Simulation summary

| formula | functional | remark | result |
|---|---|---|---|
| MoTeS on ZrS2 | HSE06 with r²SCAN's spin-orbit shift | - | calculated lower sheet's gap 1.981 eV; calculated upper sheet's gap 1.490 eV |
| In0.4375Al0.1875Ga0.375P/In0.4375Ga0.5625As0.3125P0.6875 heterojunction on a (001) GaAs substrate | HSE06 with spin–orbit coupling | - | electron barrier from the first layer into the second -0.266 eV; hole barrier from the first layer into the second -0.346 eV; calculated first layer's gap 2.177 eV; calculated second layer's gap 1.565 eV |
| YPt3 on AlGaN2(000-1) | r²SCAN with HSE06 band edges | this method failed its lab check | electron barrier 2.21 eV; hole barrier 1.97 eV |
| Cmcm Hf3AlN(001) on I4mm Pb2ZrTiO6(100) [perovskite (110)] | r²SCAN+rVV10 | - | shortest distance across 2.07 Å; interface dipole 0.25 eV |
| Os(0001) coating on AlN(11−20) (wurtzite structure) | r²SCAN+rVV10 | - | spacing 2.11 Å |
| Sr2Ta2O7(010) (Cmcm)/BaTiO3(110) (P4mm) heterostructure | r²SCAN+rVV10 with HSE06 band edges | - | valence offset (film less substrate) -0.97 eV; conduction offset (film less substrate) 0.10 eV |
| NiTe2(0001) (P-3m1) on top of Sc2S3(001) (Fddd) | r²SCAN+rVV10 | - | shortest distance across 3.11 Å; interface dipole -0.13 eV |
| PtTe2 on WSSe | r²SCAN+rVV10 | - | binding energy 15.69 meV/Å²; spacing 3.691 Å; interface dipole 0.036 eV |
| Bi2Te2Se(0001) (R-3m)/La2O3(0001) (P-3m1) heterostructure | r²SCAN+rVV10 with HSE06 band edges | - | valence offset (film less substrate) 0.95 eV |
| Nb2O5(100) (C2/c) on top of LaAlO3(110) (Pm-3m) | r²SCAN+rVV10 | - | work of separation 1.24 J/m²; shortest distance across 1.93 Å; interface dipole 1.18 eV |
| InxAl1−xAs (x = 0.8125)/GaAs1−xSbx (x = 0.9375) heterojunction on a (110) InP substrate | HSE06 with spin–orbit coupling | - | electron barrier from the first layer into the second 0.488 eV; hole barrier from the first layer into the second -0.833 eV; calculated first layer's gap 0.773 eV; calculated second layer's gap 0.428 eV |
| AlInAs2(112) (P-4m2) [zincblende (110)]/AlInP2(100) (P-4m2) [zincblende (110)] heterostructure, fit 3 | r²SCAN+rVV10 with HSE06 band edges | not checked against measurements | valence offset (film less substrate) 0.55 eV; conduction offset (film less substrate) -0.23 eV |